DFT results

a single layer of NbOI2-type NbOBr2 (at +2% strain along the metal-oxygen chain axis with the other axis held, in a form with no polar shift, on the polar form's lattice) was studied in DFT-r2SCAN (remark: not checked against measurements), where its energy difference ΔE (this structure minus the polar one) equals 187.39 meV per 8-atom cell.

a single layer of NbOI2-type NbOCl2 (nonpolar phase at the polar phase's lattice constants, under -2% biaxial strain) was studied in DFT-PBEsol (remark: not checked against measurements; it has no polar well), where its energy difference ΔE (this structure minus the polar one) equals 0.0 meV per 8-atom cell.

a single layer of NbOI2-type HfOF2 (zero polar displacement, clamped to the polar-phase cell) was studied in DFT-PBEsol (remark: not checked against measurements; it has no polar well), where its energy difference ΔE (this structure minus the polar one) equals 0.0 meV per 8-atom cell.